rocksalt HfN (space group #225), shear strain of +3.6% between the [001] and [110] directions / PET-OMAD-S (machine-learned potential) (remark: without LO-TO splitting) / top optical phonon 517 cm⁻¹